First-principles data

| formula | symmetry | theory | result |
|---|---|---|---|
| Ga7AuY2 | P4mm | DFT (r2SCAN) | gallium 4p occupation number per atom 2.2; barycentre of the filled part of the Ga 4p band referenced to the Fermi energy -4.26 eV |
| PtRhNiMo | I-4m2 | DFT (r2SCAN) | ρ × λ (worst axis) 8.97 ×10⁻¹⁶ Ω m² |